First-principles data

NHN on the (10-15) surface of ruthenium was studied in rev-vdW-DF2 (remark: this method missed its lab check), where its ΔE_form (ref. NH3(g) and H2(g)) equals 0.22 eV.